Computed values

r2SCAN ΔSCF on r2SCAN+rVV10 geometries run on bare wurtzite ZnO(10-10) surface, F atom (in F4W; bonded to W, and to Zn of the surface) of the adsorbed product of the step WF5* → WF4* + F* (earlier: WF6 dissociates at its bond to F), coverage 0.75 per nm² (remark: not checked against measurements; the product may have lower forms) finished: initial-state term of ΔEB(F 1s) relative to F attached to W in WF6 gas = -1.92 eV